Simulation summary

With PBEsol+D3(BJ), we obtain for ZnCd3SSe2Te in Amm2 (remark: doubtful: it includes the strain energy of another functional's geometry) a Cd4SSe2Te–Zn4SSe2Te mixing energy (Amm2 endmembers as reference) of 39.92 meV/atom.